Calculations on orthorhombic Lu2HfIn5 (Cmmm) with PET-OMAD-S (machine-learned potential) yield a G_VRH of 29.76 GPa, a polycrystalline Young's modulus (Hill) of 78.33 GPa, a frequency of the highest optical mode at Γ in the computed cell of 150.2 cm^-1, a mixing energy relative to Lu3In5 and Hf3In5 in the Cmmm structure of 22.03 meV atom⁻¹, a ν (Hill average) of 0.316 and a v_L (polycrystal) of 3.321 km/s.
Calculations on orthorhombic VGaO3 (Cmcm) with MACE-MPA-0 (machine-learned potential) (remark: not the ground state) yield a G_VRH of 49.72 GPa, a polycrystalline Young's modulus (Hill) of 135.0 GPa, a ν (Hill average) of 0.358, a v_L (polycrystal) of 6.500 km/s, a polycrystalline shear wave velocity of 3.058 km/s and an elastic-constant Debye temperature T_D of 467.4 K.
With MACE-MPA-0 (machine-learned potential), we obtain for orthorhombic HfZrMn3Ge4 (Fmm2) a G_VRH of 74.57 GPa, a polycrystalline Young's modulus (Hill) of 184.8 GPa, a frequency of the highest optical mode at Γ in the computed cell of 260.4 cm^-1, a mixing energy relative to Hf2Mn3Ge4 and Zr2Mn3Ge4 in the Fmmm structure of 2.786 meV atom⁻¹, a ν (Hill average) of 0.239 and a v_L (polycrystal) of 5.042 km/s.
With PET-MAD-S 1.6 (machine-learned potential), we obtain for monoclinic La6PdPt3Ge4 (C2) a G_VRH of 22.42 GPa, a polycrystalline Young's modulus (Hill) of 59.73 GPa, a frequency of the highest optical mode at Γ in the computed cell of 202.0 cm^-1, a mixing energy relative to La3Pd2Ge2 and La3Pt2Ge2 in the Immm structure of 0.501 meV atom⁻¹, a ν (Hill average) of 0.332 and a v_L (polycrystal) of 3.239 km/s.
With PET-MAD-S 1.6 (machine-learned potential), we obtain for tetragonal ZrPd2Au (I4/mmm) a G_VRH of 52.26 GPa, a polycrystalline Young's modulus (Hill) of 139.4 GPa, a single-crystal elastic constant C11 of 182.7 GPa, a single-crystal elastic constant C12 of 131.7 GPa, a single-crystal elastic constant C13 of 107.2 GPa and a single-crystal elastic constant C33 of 201.0 GPa.
Calculations on tetragonal Hf4VC5 (I4/mmm) with PET-MAD-S 1.6 (machine-learned potential) yield a G_VRH of 169.2 GPa, a polycrystalline Young's modulus (Hill) of 408.1 GPa, a single-crystal elastic constant C11 of 457.6 GPa, a single-crystal elastic constant C12 of 154.8 GPa, a single-crystal elastic constant C13 of 86.38 GPa and a single-crystal elastic constant C33 of 511.9 GPa.
With PBEsol, we obtain for trigonal BaRhBiO6 (P312) a G_VRH of 29.97 GPa, a polycrystalline Young's modulus (Hill) of 80.18 GPa, a single-crystal elastic constant C11 of 160.1 GPa, a single-crystal elastic constant C12 of 96.27 GPa, a single-crystal elastic constant C13 of 50.73 GPa and a single-crystal elastic constant C33 of 87.41 GPa.
With MACE-MPA-0 (machine-learned potential), we obtain for tetragonal LaRuFeP2 (I-4m2) a G_VRH of 44.64 GPa, a polycrystalline Young's modulus (Hill) of 118.5 GPa, a single-crystal elastic constant C11 of 233.7 GPa, a single-crystal elastic constant C12 of 90.33 GPa, a single-crystal elastic constant C13 of 89.44 GPa and a single-crystal elastic constant C33 of 109.0 GPa.
Calculations on orthorhombic AgCuGa2Se4 (Amm2) with PBEsol yield a G_VRH of 21.97 GPa, a polycrystalline Young's modulus (Hill) of 59.20 GPa, a frequency of the highest optical mode at Γ in the computed cell of 255.2 cm^-1, a ν (Hill average) of 0.347, a v_L (polycrystal) of 4.065 km/s and a polycrystalline shear wave velocity of 1.966 km/s.
Calculations on orthorhombic Fr3KBr2Cl2 (Cmmm) with HSE06 yield a G_VRH of 5.83 GPa, a polycrystalline Young's modulus (Hill) of 15.03 GPa, a mixing energy relative to Fr3KBr4 and Fr3KCl4 in the Cmmm structure of 1.690 meV atom⁻¹, a ν (Hill average) of 0.289, a v_L (polycrystal) of 2.151 km/s and a polycrystalline shear wave velocity of 1.171 km/s.
Calculations on tetragonal GaAlSb2 (I-42d) with PET-OMAD-S+D3(BJ) (machine-learned potential) yield a G_VRH of 28.19 GPa, a polycrystalline Young's modulus (Hill) of 72.20 GPa, a single-crystal elastic constant C11 of 79.38 GPa, a single-crystal elastic constant C12 of 42.54 GPa, a single-crystal elastic constant C13 of 42.54 GPa and a single-crystal elastic constant C33 of 79.44 GPa.
Calculations on monoclinic Cu2HgIn2S5 (Cm) with PBEsol yield a G_VRH of 23.82 GPa, a polycrystalline Young's modulus (Hill) of 64.36 GPa, a ν (Hill average) of 0.351, a v_L (polycrystal) of 4.335 km/s, a polycrystalline shear wave velocity of 2.079 km/s and an elastic-constant Debye temperature T_D of 249.8 K.